| Compound | Symmetry | System | Theory | Result |
|---|---|---|---|---|
| indium monotelluride | P63/mmc | spin-orbit: if heavy | the Boltzmann equation for a metal (on r²SCAN's electron-phonon coupling, with PBEsol's spin-orbit correction) | resistivity due to phonon scattering at 300 K, calculated with the r2SCAN functional and any correction for spin-orbit interaction 29.72 μΩ-cm; electrical resistivity due to phonon scattering at 300 K in the direction of highest conductivity (r²SCAN plus any spin-orbit coupling correction) 19.85 μΩ-cm; resistivity anisotropy ρ_max/ρ_min (r2SCAN, with any spin-orbit correction) 1.99; r2SCAN electron mean free path at 300 K, including any spin-orbit correction 7.3 nm; τ_Drude (300 K, r2SCAN, SOC-corrected where applicable) 7.7 fs; 300 K resistivity of 8-nm-wide square nanowires from r2SCAN, corrected for spin-orbit interaction where applicable 33.0 μΩ-cm |
| Li2H | R-3m | spin-orbit: if heavy | phonons alone in r²SCAN, at 300 K | resistivity due to phonon scattering at 300 K, calculated with the r2SCAN functional and any correction for spin-orbit interaction 11.57 μΩ-cm; r2SCAN electron mean free path at 300 K, including any spin-orbit correction 16.8 nm |
| Pt4Se4Te | P-3m1 | spin-orbit: if heavy | the Boltzmann equation for a metal (on r²SCAN's electron-phonon coupling, with PBEsol's spin-orbit correction) | resistivity due to phonon scattering at 300 K, calculated with the r2SCAN functional and any correction for spin-orbit interaction 52.68 μΩ-cm; phonon-limited resistivity along the most conductive direction at 300 K 42.47 μΩ-cm; ρ_max/ρ_min over crystal directions 2.39; r2SCAN electron mean free path at 300 K, including any spin-orbit correction 3.0 nm; τ_Drude (300 K, r2SCAN, SOC-corrected where applicable) 6.3 fs; 300 K resistivity of 8-nm-wide square nanowires from r2SCAN, corrected for spin-orbit interaction where applicable 54.4 μΩ-cm |
| CsS4SbSc4 | P-6m2 | spin-orbit: if heavy | the Boltzmann equation for a metal (on r²SCAN's electron-phonon coupling, with PBEsol's spin-orbit correction) | resistivity due to phonon scattering at 300 K, calculated with the r2SCAN functional and any correction for spin-orbit interaction 63.42 μΩ-cm; phonon-limited resistivity along the most conductive direction at 300 K 42.59 μΩ-cm; ρ_max/ρ_min over crystal directions 67.31; r2SCAN electron mean free path at 300 K, including any spin-orbit correction 4.0 nm; τ_Drude (300 K, r2SCAN, SOC-corrected where applicable) 9.3 fs; 300 K resistivity of 8-nm-wide square nanowires from r2SCAN, corrected for spin-orbit interaction where applicable 54.8 μΩ-cm |
| CuNSc2 | P4/mmm | spin-orbit: if heavy | phonons alone in r²SCAN, at 300 K | resistivity due to phonon scattering at 300 K, calculated with the r2SCAN functional and any correction for spin-orbit interaction 26.34 μΩ-cm; r2SCAN electron mean free path at 300 K, including any spin-orbit correction 9.2 nm |
| PtCuBe2 | Fm-3m | spin-orbit: if heavy | the Boltzmann equation for a metal (on r²SCAN's electron-phonon coupling, with PBEsol's spin-orbit correction) | resistivity due to phonon scattering at 300 K, calculated with the r2SCAN functional and any correction for spin-orbit interaction 8.64 μΩ-cm; electrical resistivity due to phonon scattering at 300 K in the direction of highest conductivity (r²SCAN plus any spin-orbit coupling correction) 8.64 μΩ-cm; resistivity anisotropy ρ_max/ρ_min (r2SCAN, with any spin-orbit correction) 1.00; r2SCAN electron mean free path at 300 K, including any spin-orbit correction 9.1 nm; τ_Drude(300 K) 7.8 fs; 300 K resistivity of 8-nm-wide square nanowires from r2SCAN, corrected for spin-orbit interaction where applicable 18.6 μΩ-cm |
| Al5InSc2 | P4/mmm | spin-orbit: if heavy | phonons alone in r²SCAN, at 300 K | resistivity due to phonon scattering at 300 K, calculated with the r2SCAN functional and any correction for spin-orbit interaction 8.21 μΩ-cm; r2SCAN electron mean free path at 300 K, including any spin-orbit correction 18.6 nm |
| AlB2-type hafnium diboride | - | spin-orbit: if heavy | the Boltzmann equation for a metal (on r²SCAN's electron-phonon coupling, with PBEsol's spin-orbit correction) | resistivity due to phonon scattering at 300 K, calculated with the r2SCAN functional and any correction for spin-orbit interaction 5.58 μΩ-cm; electrical resistivity due to phonon scattering at 300 K in the direction of highest conductivity (r²SCAN plus any spin-orbit coupling correction) 5.28 μΩ-cm; resistivity anisotropy ρ_max/ρ_min (r2SCAN, with any spin-orbit correction) 1.19; r2SCAN electron mean free path at 300 K, including any spin-orbit correction 43.8 nm; τ_Drude(300 K) 41.0 fs; 300 K resistivity of 8-nm-wide square nanowires from r2SCAN, corrected for spin-orbit interaction where applicable 28.9 μΩ-cm |
| Sb2Sc3Te | Cmcm | spin-orbit: if heavy | the Boltzmann equation for a metal (on r²SCAN's electron-phonon coupling, with PBEsol's spin-orbit correction) | resistivity due to phonon scattering at 300 K, calculated with the r2SCAN functional and any correction for spin-orbit interaction 21.40 μΩ-cm; electrical resistivity due to phonon scattering at 300 K in the direction of highest conductivity (r²SCAN plus any spin-orbit coupling correction) 17.86 μΩ-cm; resistivity anisotropy ρ_max/ρ_min (r2SCAN, with any spin-orbit correction) 1.34; r2SCAN electron mean free path at 300 K, including any spin-orbit correction 12.1 nm; τ_Drude (300 K, r2SCAN, SOC-corrected where applicable) 25.0 fs; 300 K resistivity of 8-nm-wide square nanowires from r2SCAN, corrected for spin-orbit interaction where applicable 39.8 μΩ-cm |
| Nb5SeS4 | P-6m2 | spin-orbit: if heavy | phonons alone in r²SCAN, at 300 K | resistivity due to phonon scattering at 300 K, calculated with the r2SCAN functional and any correction for spin-orbit interaction 27.00 μΩ-cm; r2SCAN electron mean free path at 300 K, including any spin-orbit correction 3.6 nm |
| Cu2La3O4Se2 | I4/mmm | spin-orbit: if heavy | phonons alone in r²SCAN, at 300 K | resistivity due to phonon scattering at 300 K, calculated with the r2SCAN functional and any correction for spin-orbit interaction 108.24 μΩ-cm; r2SCAN electron mean free path at 300 K, including any spin-orbit correction 4.0 nm |
| Si3Zr2 | Pmmn | spin-orbit: if heavy | phonons alone in r²SCAN, at 300 K | resistivity due to phonon scattering at 300 K, calculated with the r2SCAN functional and any correction for spin-orbit interaction 21.66 μΩ-cm; r2SCAN electron mean free path at 300 K, including any spin-orbit correction 10.1 nm |